{"compound": "unsupported 5-cation-layer ZrO₂ (100) slab cleaved from the antipolar Pbca phase", "system": "indexed on a 10.1 × 5.3 × 5.1 Å cell, bare", "method": "HSE06 on r2SCAN+rVV10 geometries", "remark": "not checked against measurements; it may have no barrier to the lower form; only metastable", "surface formation energy (mean of both faces) [J/m^2]": 1.81, "energy with respect to the bulk monoclinic (P21/c) phase [meV per cation]": 660.3, "unsigned vacuum potential jump ΔV_vac between opposite faces [eV]": 0.10}